DFT results

Formula  Case  Method  Remark  Defect level (-1/-2) above E_V of a-Si3N4 [eV]
a regular Si atom (as a self-trapping site) near the interface of SiO2 on Si3N4  2.4 Å into the amorphous Si3N4 from interface 1, at a site bonded to 4 N  r²SCAN  one site in one model; one charge is only metastable; the glass itself may hold the carrier; the same calculation in HSE06 missed its lab check  3.58